Simulation summary

When ZrN (space group P63/mmc) is calculated with r2SCAN, the field gradient Vzz (Zr) is -0.40 ×10²¹ V/m², the field gradient's asymmetry (Zr) is 0.00, the quadrupole coupling size (Zr) is 1.72 MHz, the highest NQR line (Zr) is 0.515 MHz, the field gradient Vzz (N) is -1.42 ×10²¹ V/m² and the field gradient's asymmetry (N) is 0.00.
We ran r²SCAN+rVV10 on BaZnBiAs (space group I4/mmm) and found that its field gradient Vzz (As) is -4.49 ×10²¹ V/m², its field gradient's asymmetry (As) is 0.00, its quadrupole coupling size (As) is 33.7 MHz and its highest NQR line (As) is 16.9 MHz.
When CsYW2O8 (space group P-3m1) is calculated with r2SCAN, the field gradient Vzz (W) is 3.62 ×10²¹ V/m² and the field gradient's asymmetry (W) is 0.00.
When BeInAlS4 (space group I-4) is calculated with r2SCAN, the field gradient Vzz (S) is -9.35 ×10²¹ V/m², the field gradient's asymmetry (S) is 0.61, the quadrupole coupling size (S) is 15.7 MHz and the highest NQR line (S) is 8.31 MHz.